Computed values

Within r²SCAN, FrLiSnF₆ (francium lithium tin fluoride) (space group #149) is found to have an average volume of francium atoms by Bader partitioning of 41.8 Å3, an average volume of lithium atoms by Bader partitioning of 3.0 Å3, an average volume of tin atoms by Bader partitioning of 9.4 Å3 and an average volume of fluorine atoms by Bader partitioning of 16.9 Å3.
Within r²SCAN, GdPaMn₄Si₄ (gadolinium protactinium manganese silicide) (space group #123) is found to have a CIELAB lightness L* of 75, a CIELAB a* of -3, a yellowness (b*) of 4 and a CIELAB chroma C* of 5.
Hf₂ON₂ (space group #1) was studied in r²SCAN, where its ratio of bulk modulus to shear modulus equals 2.09, its longitudinal sound velocity v_L equals 5.93 km s⁻¹, its transverse elastic wave velocity v_t equals 3.21 km s⁻¹, its average sound speed v_avg equals 3.58 km s⁻¹, its θ_Debye equals 457 K and its minimum lattice thermal conductivity κ_min equals 1.3 W/mK.
Within r²SCAN, Ta₄RhSi (tantalum rhodium silicide) (space group #124) is found to have a volume per atom of 17 Å^3/atom.